Calculated properties

According to r2SCAN with HSE06 band edges, Sr vacancy in Sr4Bi2O9 (space group P21/c) (site 4e at 0.16 0.0 0.67) has a no. of unpaired electrons for defect charge +4 of 0.00, a no. of unpaired electrons for defect charge +3 of 1, a no. of unpaired electrons for defect charge +2 of 0.00, a no. of unpaired electrons for defect charge +1 of 1, a no. of unpaired electrons for defect charge 0 of 0.00 and a no. of unpaired electrons for defect charge -2 of 0.00.

At the HSE level, the (001) surface of Ba2Bi2O2Se3 (space group C2/m) (ending in half a plane of Se over Bi, Se and O, from the bulk band edges) shows an E_vac − E_CBM of 3.37 eV.

According to r²SCAN, the (100) surface of Nb4CuSi (space group P4/mcc) (ending in Nb over Nb and Si) has a vacuum work function of 3.82 eV.

At the RPA+ on r2SCAN's orbitals level, In migration by the interstitial mechanism in ZnSe (zinc-blende, charge +1) (remark: this method missed its lab check) shows a 3D migration barrier of 0.22 eV.

According to r²SCAN, the (10-10) surface plane of Po1 Ti1 (space group P6_3/mmc) (top layer Po, then 2 Ti) has a vacuum work function of 3.94 eV.

At the r2SCAN+rVV10 level, germanium monoxide (space group Pbcm) shows a vertical distance between the top and bottom atoms of a layer of 2.34 Å, a bulk interlayer spacing of 5.42 Å and a shortest interatomic distance between layers of 3.68 Å.

At the r²SCAN level, the (001) surface plane of Ge2 La1 Rh1 (space group Cmcm) (top layer Ge2 La1 Rh1, then Ge2 La1 Rh1) shows a mean of the two principal surface stresses (tension positive) of 1.8 N/m.

According to r2SCAN+rVV10, Ca2 Ga1 Ir1 (space group R3m) has an energy cost of exfoliation per unit area (ΔE_exf) of 41.3 meV/Å^2, an E_exfol/atom of 161 meV atom⁻¹, a work function W of the 2D sheet of 2.87 eV, a vertical distance between the top and bottom atoms of a layer of 3.58 Å and a lattice strain on going from bulk to free-standing monolayer of 0.9 %.

At the r²SCAN level, the (100) surface plane of Ca2 O2 Sb2 Se3 (space group C2/m) (top layer half a layer of Se, then Ca) shows a mean of the two principal surface stresses (tension positive) of 0.0 N/m.

At the r2SCAN with HSE06 band edges level, Co on Sn's site in SrSnO3 (space group Imma) (remark: further charges may be stable; The perfect crystal gains by a distortion that a defect or a carrier set off in another calculation, so it is probably unstable at 0 K, and these numbers are for the undistorted form) shows a zero-phonon line energy E_ZPL for capture of an electron by the defect with charge +1 of 2.29 eV, a relaxation energy for electron capture in charge state +1 of 0.59 eV, a ⟨ħω⟩ (e⁻ capture, initial q = +1) of 72 meV, a lower-bound Huang-Rhys factor for capture of an electron by the defect with charge +1 of 8.3, a classical electron capture barrier ΔEb (initial charge +1) of 1.21 eV and a photoluminescence peak energy for radiative recombination of a conduction-band electron with the defect in charge state +1 of 1.70 eV.

According to r²SCAN, the (101) surface plane of Eu1 P2 Rh2 (space group I4/mmm) (top layer P, then Rh) has a mean of the two principal surface stresses (tension positive) of -0.5 N/m.

According to r²SCAN, the (001) surface plane of Co5 Ni2 (space group C2/m) (top layer Co, then Ni, Co, Co and Co) has a specific surface energy of 2.66 J m-2.

At the HSE level, an Au–C defect pair (Au_{Si}–C_{Si}) in silicon shows a pair binding energy (> 0 is attractive) for Au_{Si}[+] + C_{Si}[0] ⇌ (Au_{Si}-C_{Si})[+] of 0.51 eV, a pair binding energy (> 0 is attractive) for Au_{Si}[0] + C_{Si}[0] ⇌ (Au_{Si}-C_{Si})[0] of 0.44 eV and a pair binding energy (> 0 is attractive) for Au_{Si}[-] + C_{Si}[0] ⇌ (Au_{Si}-C_{Si})[-] of 0.52 eV.

At the r²SCAN level, the (021) surface of Y3Pt2Si2 (space group Cmcm) (ending in half a plane of Pt over Y) shows a vacuum work function of 2.99 eV.

At the r²SCAN level, the (01-12) surface plane of Sc2 Se1 Te1 (space group R3m) (top layer Te, then Sc) shows a vacuum work function of 3.82 eV.

According to r2SCAN+rVV10 with HSE06 band edges, Y incorporated on the Ba sublattice (Y_{Ba}) in NaCl-type barium selenide (in the growth environment that most promotes this defect) has a defect formation energy E^f for a mid-gap Fermi level of -0.88 eV.

At the r²SCAN level, the (101) surface of HfRhCu2 (space group I4/mmm) (ending in Hf over Cu and, on the other side, ending in Cu over Rh) shows an average surface formation energy of 2.41 J m-2 and a mean tensile surface stress averaged over in-plane directions of 2.1 N/m.

According to r²SCAN, the (001) surface of Sr-åkermanite (Sr2MgSi2O7) (space group P-421m) (ending in 2 Sr over 2 O) has an offset of occupied surface levels above the VB edge of 0.15 eV and a mean of the two principal surface stresses (tension positive) of -1.3 N/m.

At the HSE level, the (110) surface plane of kesterite CZTS (top layer S, then CuZn, from the bulk band edges) shows an E_vac − E_CBM of 5.11 eV.

According to r2SCAN with HSE06 band edges, Ag on Ba's site in BaAgScS3 (space group Pnma) (in the growth that favours it most) has a formation energy at the VBM for charge state +1 of 1.71 eV, a formation energy at the VBM for charge state 0 of 1.20 eV and a formation energy at the VBM for charge state -1 of 1.24 eV.

According to r²SCAN, the (100) surface plane of In1 Nd1 Ni2 (space group Pmma) (top layer half a layer of Ni, then NdNiIn) has a displacement of surface nickel atoms away from the middle of the slab of -0.42 Å.

According to r2SCAN with HSE06 band edges, F incorporated on the O sublattice (F_{O}) in O7 S3 Si2 Y4 (space group I4_1/amd) (Wyckoff position 16h (0, 0.02, 0.17), at the chemical potential limit most favourable to the defect) has a formation energy at the VBM for charge state +1 of -1.19 eV and a formation energy at the VBM for charge state -1 of 5.39 eV.

According to HSE, the (001) surface plane of Ge2 Si1 Sn1 (space group I-42d) (top layer half a layer of Ge, then SnSi, from the bulk band edges) has an E_vac − E_CBM of 3.72 eV.

At the r²SCAN level, the (10-11) surface of CaIr2P2 (space group P3221) (ending in half a plane of Ir over P) shows a displacement of surface iridium atoms away from the middle of the slab of -1.02 Å.

According to r²SCAN, the (0001) surface plane of Ag1 Ba6 Pd1 (space group P-31c) (top layer half a layer of Ag, then 3 Ba) has a vacuum work function of 2.67 eV.

At the r²SCAN level, the (103) surface of Gd2BiO2 (space group I4/mmm) (ending in O over Gd2Bi) shows a specific surface energy of 0.82 J m-2.

At the r2SCAN with HSE06 band edges level, Pr incorporated on the Na sublattice (Pr_{Na}) in NASICON-type NaHf2(AsO4)3 (remark: 4f levels left out) shows a (2+/0) CTL above the VBM of 3.50 eV, a (2+/0) CTL below the CBM of 2.70 eV, a (0/2-) CTL above the VBM of 4.09 eV and a (0/2-) CTL below the CBM of 2.10 eV.

At the HSE level, the (100) surface plane of columbite-type nickel metavanadate (top layer O, then V, from the bulk band edges) shows an E_vac − E_CBM of 5.38 eV.

At the HSE level, Lu on Hf's site next to Sn on Hf's site in monoclinic HfO2 (space group P21/c) shows a metastable (-/2-) CTL above the VBM of 5.01 eV, a metastable (-/2-) CTL below the CBM of 0.67 eV, a metastable (2-/3-) CTL above the VBM of 4.48 eV and a metastable (2-/3-) CTL below the CBM of 1.21 eV.

According to r2SCAN with HSE06 band edges, Tm incorporated on the Y sublattice (Tm_{Y}) in tetragonal barium yttrium tantalate (in the growth environment that most promotes this defect) (remark: further charges may be stable) has a defect formation energy E^f for a mid-gap Fermi level of 0.10 eV.

According to r²SCAN, the (011) surface plane of Al6 Co5 (space group Immm) (top layer Al, then Co and Al) has a displacement of surface aluminum atoms away from the middle of the slab of -0.11 Å.

According to HSE, the (011) surface of MgFe(CO3)2 (space group P-1) (ending in 2 O over MgFeC2O2, from the bulk band edges) has a valence band maximum below the vacuum level of 6.21 eV.